{"compound": "Ca2Pd3Al", "space_group": "#166", "method": "r2SCAN", "4d orbital population per Pd atom (occupied states)": 9.5, "Pd 4d-band center vs. EF (occupied states) [eV]": -3.21, "3p orbital population per Al atom (occupied states)": 2.5, "Al 3p-band center vs. EF (occupied states) [eV]": -2.74}
{"compound": "Y4RhBi", "space_group": "#11", "method": "r2SCAN", "6p orbital population per Bi atom (occupied states)": 3.9, "Bi 6p-band center vs. EF (occupied states) [eV]": -2.86}
{"compound": "Am3CmZr4O14", "space_group": "R-3m", "method": "r2SCAN", "6d orbital population per Am atom (occupied states)": 1.1, "band center ε_6d − E_VBM of occupied Am states [eV]": -4.70, "5f orbital population per Am atom (occupied states)": 6.3, "band center ε_5f − E_VBM of occupied Am states [eV]": -0.87, "Cm 6d electron count per atom (filled states)": 1.1, "centroid of the occupied Cm 6d PDOS (VBM set to zero) [eV]": -4.65}
{"compound": "BaPd2In", "space_group": "#59", "method": "r2SCAN", "5p orbital population per Ba atom (occupied states)": 6.0, "Ba 5p-band center vs. EF (occupied states) [eV]": -13.84, "4d orbital population per Pd atom (occupied states)": 9.5, "Pd 4d-band center vs. EF (occupied states) [eV]": -2.78, "5s orbital population per In atom (occupied states)": 1.3, "In 5s-band center vs. EF (occupied states) [eV]": -5.80}
{"compound": "SrIn4S7", "space_group": "#59", "method": "r2SCAN+rVV10", "5s orbital population per In atom (occupied states)": 0.9, "band center ε_5s − E_VBM of occupied In states [eV]": -5.94, "5p orbital population per In atom (occupied states)": 1.5, "3p orbital population per S atom (occupied states)": 4.8, "band center ε_3p − E_VBM of occupied S states [eV]": -1.96}
{"compound": "La2Co2Zn15", "space_group": "#166", "method": "r2SCAN", "5d orbital population per La atom (occupied states)": 3.3, "La 5d-band center vs. EF (occupied states) [eV]": -1.97, "4f orbital population per La atom (occupied states)": 0.2, "La 4f-band center vs. EF (occupied states) [eV]": -1.56, "3d orbital population per Co atom (occupied states)": 7.9, "Co 3d-band center vs. EF (occupied states) [eV]": -2.00}
{"compound": "VWO4", "space_group": "#60", "method": "r2SCAN+U", "3d orbital population per V atom (occupied states)": 3.1, "V 3d-band center vs. EF (occupied states) [eV]": -2.97, "5d orbital population per W atom (occupied states)": 3.2, "W 5d-band center vs. EF (occupied states) [eV]": -5.55, "2p orbital population per O atom (occupied states)": 4.9, "O 2p-band center vs. EF (occupied states) [eV]": -5.21}
{"compound": "Ti4NbBi4", "space_group": "#87", "method": "r2SCAN", "3d orbital population per Ti atom (occupied states)": 2.9, "Ti 3d-band center vs. EF (occupied states) [eV]": -1.41, "4d orbital population per Nb atom (occupied states)": 4.5, "Nb 4d-band center vs. EF (occupied states) [eV]": -1.51, "6s orbital population per Bi atom (occupied states)": 1.7, "Bi 6s-band center vs. EF (occupied states) [eV]": -11.05}